DFT results

Task: estimate the harmonic transition-state theory on RPBE//rev-vdW-DF2 result for the reaction Ru(C6H6)* → Ru(cyclo[CCHCHCHCHCH])* + H* on Al/Ru-terminated RuAl(110) (remark: an adsorbate's ring lies on the surface, and has nearly left its metal).
Answer: log10 of the reverse rate constant in s⁻¹ at 300 °C, per site at unit coverages 4.2

Q: What does B3LYP-D4/C-PCM give for the intermediate in the aqueous cleavage of the Si-H bond of SiH(SiH3)F-H (a cluster model of silicon) by HF (3 further explicit waters, etchant at 1 mol/L, associative path; at this point: adduct)?
A: The Si–H distance to the leaving group is 1.484 angstrom.

Task: estimate the LAK ΔSCF on r²SCAN geometries result for an O atom (neighbours Ga at 1.83 Å (which has 4 O), Ga at 1.89 Å (4 O), Zn at 1.93 Å (4 O)) in amorphous Ga-Zn oxide (Ga:Zn = 1:2) (defect-free, quenched sample 3) (remark: not checked against measurements; a learned potential made the glass).
Answer: O 1s XPS binding energy shift vs. the mean over O atoms in the defect-free film -0.08 eV

Q: What does rev-vdW-DF2 give for CHCCH(CH)O on Rh(100)?
A: The net adsorbate charge (Bader partitioning of the electron density) is -0.90 e, the ΔΦ upon adsorption (1 adsorbate per 1.16 nm²) is -0.44 eV and the top harmonic vibrational frequency of the adsorbed species is 2967 1/cm.

Task: estimate the rev-vdW-DF2 with HSE06 band edges result for Ag in an interstitial position in cubic Cu₂O (space group Pn-3m, No. 224) (μ_i = μ_i(pure element) for every species) (remark: a lower state may be missing; not checked against measurements).
Answer: defect formation energy with E_F halfway between the VBM and CBM 2.51 eV and defect charge state q (E_F at midgap) 1 e

Task: estimate the r²SCAN+rVV10 result for the removal of one surface atom as CF4(g) on 4H-SiC(000-1):H (one H per top C atom) following adsorption of 6.1 HF per square nanometre (0.98 nm² surface cell) (remark: not checked against measurements; a rebuilt layer, which a real surface needn't reach; an upper bound; on the hexagonally stacked one of this polytype's two terraces).
Answer: removal energy at the easiest site found, with any ligands taken from the surface 10.39 eV

Task: estimate the HSE06 hybrid DFT result for Ni in an interstitial position in monoclinic BiSbTe₃ (space group P2/m, No. 10) (atomically ordered alloy) (remark: an unsure finite-size correction; a lower state may be missing; spin-orbit coupling matters here, and is left out; less sure for a partly filled d or f shell; a charge may not be stable; this method missed its lab check).
Answer: ε(+2/+1) − E_v 0.27 eV, E_c − ε(+2/+1) 0.37 eV, ε(+1/0) − E_v 0.48 eV and E_c − ε(+1/0) 0.16 eV

Task: estimate the r2SCAN meta-GGA result for Pca2₁ HfO₂ with Al on 6.25% and Mo on 3.12% of the cation sites (no applied stress, one SQS realization with cell contents Hf₂₉Al₂MoO₆₄) (remark: not checked against measurements).
Answer: lattice parameter a 5.277 angstrom, b-axis length 4.999 angstrom and cell parameter c 5.042 angstrom